α-cristobalite SiO2(101) with 4.9 NH2 per nm², etch step (*O)3SiF + HCl(g) → (*O)2SiClF + *OH (HCl breaking the Si-O back bond), 1.63 nm² cell by transition-state theory on HSE06-D3(BJ)//r2SCAN+rVV10 with a ωB97M-V cluster correction (remark: r2SCAN+rVV10 missed its lab check on barriers; the surface is metastable, as it has a lower form) -> log10 of the rate of crossing the barrier in s⁻¹ (from the gas at 1 Torr, per free site, 25 °C) -18.5, log10 of the rate of crossing the barrier in s⁻¹ (from the gas at 1 Torr, per free site, 250 °C) -9.6, log10 of the rate of crossing the barrier in s⁻¹ (from the gas at 1 Torr, per free site, 600 °C) -4.8